Simulation summary

Calculations on a neutral vacant germanium site (VGe) (site 3 of 10) in trigonal C3 Ge10 Si3 [P3m1] (48 atoms per supercell) with SG4 (remark: doubtful: a label or description may not fit the structure that was computed) yield a density of states within about 0.4 eV of the Fermi energy of 0.183 states/eV per atom.
Calculations on rhodium substituting for iridium (RhIr) (next to 6 Gd and 3 In) in trigonal Gd1 In1 Ir1 [P31m] (1-in-9 replacement) with GGA-PBEsol yield a lattice parameter along the a axis of 7.433 angstrom, a lattice parameter c of 3.945 angstrom, an average distance from the dopant site to its 9 nearest neighbors of 2.940 angstrom and a ΔV_atom/V_atom of 0.002 %.
With MGGAC, we obtain for the (100) surface plane of tetragonal As2 Fe4 Sc1 [P4_2/mnm] (6.9 Å thick film) a calculated E_g of 0.00 eV.
Calculations on a neutral vacant lanthanum site (VLa) in tetragonal Ag4 Ga3 In1 La2 [P-4m2] (30-site supercell, all Δμ = 0 relative to the elemental phases) with r2SCAN+D3(BJ)-ATM yield a defect formation energy of 4.04 eV.
Calculations on a (100) film of BaAu2InSn (about 9 Å thick) with BEEF-vdW (remark: doubtful) yield a density of states within about 0.2 eV of the Fermi energy of 0.482 states/eV per atom.
Calculations on a neutral vacant antimony site (VSb) (site 1 of 3) in triclinic Ga2 P1 Sb1 [P1] (24-site supercell, all Δμ = 0 relative to the elemental phases) with r²SCAN yield a defect formation energy of 2.68 eV.
With GGA-PBEsol, we obtain for tetragonal C5 Ta4 Zr1 [I4/mmm] a bulk modulus K of 321 GPa.
With r²SCAN, we obtain for tetragonal Ge1 Sc2 Te4 [I-4m2] a lattice parameter along the a axis of 5.911 angstrom, a lattice parameter c of 11.71 angstrom, a density ρ of 5.462 g cm⁻³, a ⟨d_NN⟩ of 2.909 angstrom and a minimum nearest-neighbour distance of 2.887 angstrom.
Calculations on the (111) surface plane of cubic Al2 O1 Sc6 [Fm-3m] (15.2 Å thick film) with r²SCAN yield a ⟨d_NN⟩ of 2.392 angstrom, a film thickness t from the outermost nuclear positions of 12.84 angstrom and a minimum nearest-neighbour distance of 2.184 angstrom.
Calculations on a (110)-cut slab of Ag1 Rh1 Ti4 (around 8 angstroms thick, outermost rhodium swapped out for copper) with HISS (remark: doubtful) yield an electron work function of 3.65 eV.
Calculations on a neutral vacant selenium site (VSe) (site 2 of 5) in trigonal Se10 Ti4 Zr1 [P-3m1] (45-site supercell, all Δμ = 0 relative to the elemental phases) with PET-MAD-S 1.6 (machine-learned potential) (remark: doubtful: it includes the strain energy of another functional's geometry) yield a defect formation energy of 2.07 eV.
In the lab, BP (sphalerite, F-43m) shows a density of 2.97 g/cm³ (theoretical (X-ray) density). With HSE06, we obtain for wurtzite BP [P6_3mc] a lattice parameter along the a axis of 3.179 angstrom, a lattice parameter c of 5.272 angstrom, a density ρ of 3.007 g cm⁻³, a ⟨d_NN⟩ of 1.951 angstrom and a mean P–neighbor distance (4 nearest neighbors) of 1.957 angstrom.
With AM05, we obtain for silicon substituting for phosphorus (SiP) in a sheet of Cl2 P1 Rh1 (1-in-9 replacement) (remark: doubtful) an electron work function of 6.45 eV.
Calculations on lead substituting for vanadium (Pb(V)) in cubic Ni1 V3 [Pm-3n] (1-in-24 replacement) with r²SCAN yield a ΔE_sub of 1.82 eV.
With GGA-PBEsol, we obtain for monoclinic Al2 As3 In2 Sb1 [Cm] a mean atomic volume of 26.7 Å3/atom.
With LDA, we obtain for tetragonal Ir1 O6 Sc2 [P4_2/mnm] a density of states within about 0.4 eV of the Fermi energy of 0.608 states/eV per atom.